Crystal; Case; Method; Remark; Result
H-passivated Si(100)-(2×1), each dimer atom bonded to one H; reaction Si-H* + AlMe3 → Si-AlMe2* + CH4 (ligand exchange on a hydrogen-ended surface), periodic surface cell, 1.18 nm²; r²SCAN+rVV10; -; "ZPE(TS) − ZPE(adsorbed state) -0.01 eV; zero-point vibrational energy (ZPVE) correction to the TS energy, relative to the separated reactants 0.03 eV; ZPE correction to the adsorption energy of the unreacted adsorbed state 0.04 eV; zero-point vibrational contribution to the energy of reaction, from isolated reactants to isolated products 0.09 eV"
otherwise clean silicon (001)-(2×1) surface whose top atomic layer is germanium; "reaction SiH2* → Si* + H2(g) (elimination from an adsorbed fragment; the group's H leaves with one of its own H atoms) bridging the two atoms of one dimer (Ge and Ge), periodic surface cell, 2.36 nm²"; r²SCAN+rVV10; -; "ΔZPE‡ -0.10 eV; zero-point vibrational contribution to the energy of reaction to the separated products -0.16 eV"
Mo(110) with 3.6 Cl per nm² on its terrace; etch step *MoCl + *Cl → MoCl2(g) (the Mo is an adatom, and takes Cl from the terrace), 1.12 nm² cell; r²SCAN+rVV10; -; zero-point energy correction to the barrier height -0.02 eV
4H-polytype SiC, (000-1) surface with bilayer steps, remaining dangling bonds terminated by H; "reaction SiH3* + H* → SiH2* + H2(g) (elimination from an adsorbed fragment; the group's H leaves with the other site's H) at an atom of a step's edge and the lower terrace's nearest (Si-SiH3 and C-H), periodic surface cell, 2.62 nm²"; r²SCAN+rVV10; -; "ΔZPE‡ -0.11 eV; zero-point vibrational contribution to the energy of reaction to the separated products -0.20 eV"
a-SiO2 surface with OH coverage of 4.1 nm⁻²; "etch step (*O)2SiF2 + PF5(g) → (*O)SiF3 + *OPF4 (PF5 breaking the Si-O back bond; once the site has reacted with 1 HF), 1.45 nm² slab cell, reaction at the Si with starting bonds of 1.57 and 1.58 Å to F and 1.59 and 1.61 Å to O, of which the 1.59 Å one is cleaved"; r²SCAN+rVV10; "one patch of a glass that a learned potential made; one site of one small amorphous model; the surface is metastable, as it has a lower form"; "zero-point vibrational energy (ZPVE) correction to the barrier height from the adsorbed state 0.00 eV; zero-point vibrational energy (ZPVE) contribution to the transition state energy relative to isolated reactants 0.03 eV; zero-point energy correction to the adsorption energy prior to reaction 0.02 eV; zero-point energy correction to the reaction energy relative to the separated reactants 0.01 eV"
clean β2(2×4) reconstruction of GaAs(001); reaction In(CH3)3(g) → In(CH3)2* + CH3* (dissociative adsorption) at the two atoms of one dimer (bare As and bare As), topmost dimer, cell area 2.55 nm²; r²SCAN+rVV10; -; "ZPE(TS) − ZPE(adsorbed state) 0.01 eV; zero-point vibrational energy (ZPVE) correction to the TS energy, relative to the separated reactants 0.04 eV; ZPE correction to the adsorption energy of the unreacted adsorbed state 0.03 eV; ZPE correction to the reaction energy, separated reactants → product 0.08 eV"
clean InN(11-20); reaction Sc (adatom) + In (top layer) → Sc (top layer) + In (adatom) (an adatom's exchange into the top layer), 1.40 nm² cell; r²SCAN+rVV10; -; "zero-point correction to the activation barrier (from an intermediate) -0.01 eV; ΔE_ZPE of the reaction 0.01 eV"
clean Ge(001)-2x1; reaction GeH4(g) → GeH3* + H* (dissociative adsorption) at neighbouring atoms of two dimers in one row (bare Ge and bare Ge), periodic surface cell, 2.56 nm²; r²SCAN+rVV10; -; "ZPE(TS) − ZPE(adsorbed state) -0.06 eV; zero-point vibrational energy (ZPVE) correction to the TS energy, relative to the separated reactants -0.04 eV; ZPE correction to the adsorption energy of the unreacted adsorbed state 0.02 eV; ZPE correction to the reaction energy, separated reactants → product 0.03 eV"
bare TiC(100) surface; etch step HF(g) → F (on 1 Ti) + H (on 1 C) (HF breaking its H-F bond), 1.21 nm^2 surface supercell; r²SCAN+rVV10; -; "ΔE_ZPE for the barrier measured from the adsorbed state -0.08 eV; ZPE correction to ETS (referenced to separated reactants) -0.05 eV; ZPE correction to the adsorption energy before reaction 0.03 eV; ZPE correction to the reaction energy (separated reactants → product) 0.01 eV"
NH2/H-terminated AlN(10-10) (one NH2 per surface Al, one H per surface N); reaction N-H* + BCl3 → N-BCl2* + HCl (first ligand exchange), slab area 0.93 nm² per cell; r²SCAN+rVV10; -; "ZPE contribution to Ea (from the adsorbed state) -0.10 eV; ZPE contribution to the barrier height measured from the separated reactants -0.02 eV; ZPE correction to the pre-reaction adsorption energy 0.08 eV; vibrational zero-point energy of the separated products relative to the separated reactants -0.09 eV"
bare monoclinic HfO2(-111); ligand transfer O* + SO2Cl2 → O-SO2Cl* + Cl*, which hands Cl to a top Hf atom (originally bonded to 6 O), 1.31 nm² cell; r²SCAN+rVV10; -; "ΔE_ZPE for the barrier measured from the adsorbed state -0.01 eV; ZPE correction to ETS (referenced to separated reactants) 0.02 eV; ZPE correction to the adsorption energy before reaction 0.04 eV"
β-Si3N4(0001) with 6.0 NH2 and 6.0 NH per nm²; reaction N-H* + SiHCl3 → N-SiCl3* + H2 (first ligand exchange), 1.50 nm² cell; r²SCAN+rVV10; -; "ZPE contribution to Ea (from the adsorbed state) -0.11 eV; ZPE contribution to the barrier height measured from the separated reactants -0.08 eV; ZPE correction to the pre-reaction adsorption energy 0.03 eV; vibrational zero-point energy of the separated products relative to the separated reactants -0.22 eV"
a-HfF4; ligand transfer F* + SiHCl(CH3)2 → Cl* + SiHF(CH3)2, which hands Cl to a top Hf atom (originally bonded to 6 F), 1.39 nm^2 surface supercell; r²SCAN+rVV10; one site of one small amorphous model; "ΔE_ZPE for the barrier measured from the adsorbed state -0.01 eV; ZPE correction to ETS (referenced to separated reactants) 0.03 eV; ZPE correction to the adsorption energy before reaction 0.04 eV; difference in zero-point vibrational energy between the separated products and the separated reactants 0.00 eV"
adsorbate-free Ru(0001); "reaction Ti(NMe2)3* → Ti(NMe2)2* + NMe2* (further dissociation; following Ti(NMe2)4 → Ti(NMe2)3* + NMe2*; the grafted Ti is bonded to three Ru of the surface), periodic surface cell, 1.01 nm²"; r²SCAN+rVV10; -; "ΔZPE‡ -0.03 eV; ΔE_ZPE of the reaction -0.01 eV"
unpassivated clean GaSb(110) surface; reaction In (adatom) + Ga (top layer) → In (top layer) + Ga (adatom) (an adatom's exchange into the top layer), periodic surface cell, 1.58 nm²; r²SCAN+rVV10; -; "ΔZPE‡ -0.01 eV; ΔE_ZPE of the reaction 0.00 eV"
Ir(111) with 3.9 Br per nm² on its terrace; etch step *IrBr + *Br → IrBr2(g) (the Ir is an adatom, and takes Br from the terrace), 1.02 nm² cell; r²SCAN+rVV10; -; zero-point energy correction to the barrier height -0.01 eV
clean GaN(10-10); reaction Si (adatom) + Ga (top layer) → Si (top layer) + Ga (adatom) (an adatom's exchange into the top layer), 1.32 nm² cell; r²SCAN+rVV10; -; "ΔZPE‡ 0.00 eV; ΔE_ZPE of the reaction 0.03 eV"
adsorbate-free Rh(111); reaction N2H4 → NH2* + NH2* (dissociative adsorption), periodic surface cell, 0.99 nm²; r²SCAN+rVV10; r2SCAN+rVV10's magnetism here may be an artefact; "ZPE(TS) − ZPE(adsorbed state) -0.13 eV; zero-point vibrational energy (ZPVE) correction to the TS energy, relative to the separated reactants -0.05 eV; ZPE correction to the adsorption energy of the unreacted adsorbed state 0.08 eV; ZPE correction to the reaction energy, separated reactants → product -0.02 eV"
OH-terminated amorphous InGaZnO4 (6.9 OH/nm²); "reaction O-SnBr3* + H2O → O-SnBr2(OH)* + HBr (co-reactant's ligand exchange; following O-H* + SnBr4 → O-SnBr3* + HBr; the grafted Sn is bonded to two O of the surface), periodic surface cell, 1.16 nm²"; r²SCAN+rVV10; "one patch of a glass that a learned potential made; the saddle may be that of another motion"; "ZPE(TS) − ZPE(adsorbed state) -0.16 eV; zero-point vibrational energy (ZPVE) correction to the TS energy, relative to the separated reactants -0.04 eV"
bare InP(110); reaction MoO2Cl2 → MoO2Cl* + Cl* (dissociative adsorption), 1.47 nm² cell; r²SCAN+rVV10; -; "ZPE(TS) − ZPE(adsorbed state) 0.00 eV; zero-point vibrational energy (ZPVE) correction to the TS energy, relative to the separated reactants 0.01 eV; ZPE correction to the adsorption energy of the unreacted adsorbed state 0.02 eV; ZPE correction to the reaction energy, separated reactants → product 0.01 eV"
W(110) with a terrace F coverage of 0.9 nm⁻²; etch step *WO2 + *F → WO2F(g) (the W is an adatom, and takes F from the terrace), 1.13 nm^2 surface supercell; r²SCAN+rVV10; -; zero-point energy correction to the barrier height -0.01 eV
otherwise clean silicon (001)-2×1 surface with one tin atom just beneath the site; reaction Cl* + H* → HCl(g) (recombinative desorption) at the two atoms of one dimer (Si-Cl and Si-H), periodic surface cell, 2.36 nm²; r²SCAN+rVV10; the saddle may be that of another motion; ΔZPE‡ -0.05 eV
clean Ge(001)-2x1; "reaction PH3(g) → PH2* + H* (dissociative adsorption; PH2 goes to the Ge atom and H to the Sn atom) at the two atoms of one dimer (bare Ge and bare Sn), periodic surface cell, 2.56 nm²"; r²SCAN+rVV10; -; "ZPE(TS) − ZPE(adsorbed state) -0.12 eV; zero-point vibrational energy (ZPVE) correction to the TS energy, relative to the separated reactants -0.03 eV; ZPE correction to the adsorption energy of the unreacted adsorbed state 0.08 eV; ZPE correction to the reaction energy, separated reactants → product 0.01 eV"
clean Si(001)-(2×1) with one P atom in the nearest equivalent top-layer site not bonded to the reaction site; reaction SiH3CH3(g) → SiH2CH3* + H* (dissociative adsorption) at the two atoms of one dimer (bare Si and bare Si), periodic surface cell, 2.36 nm²; r²SCAN+rVV10; -; "ZPE(TS) − ZPE(adsorbed state) -0.01 eV; zero-point vibrational energy (ZPVE) correction to the TS energy, relative to the separated reactants 0.01 eV; ZPE correction to the adsorption energy of the unreacted adsorbed state 0.02 eV; ZPE correction to the reaction energy, separated reactants → product 0.05 eV"
Ti(0001) with a terrace F coverage of 0.8 nm⁻²; etch step *TiF2 + *F → TiF3(g) (the Ti is an adatom, and takes F from the terrace), 1.19 nm^2 surface supercell; r²SCAN+rVV10; r2SCAN+rVV10's magnetism here may be an artefact; zero-point energy correction to the barrier height -0.02 eV